Calculated properties

Q: What does r2SCAN meta-GGA give for C on O's site next to interstitial H in monoclinic ZrO2 (space group P21/c) (charge +1, on the O site with 3 Zr at 2.05 to 2.16 Å, atom: Zr with 6 O at 2.08 to 2.23 Å and 1 C at 2.20 Å, 2.2 Å from the defect)?
A: The Bader charge of Zr (ground state) is 2.50 e and the change in the Bader charge of Zr (from the perfect crystal) is -0.16 e.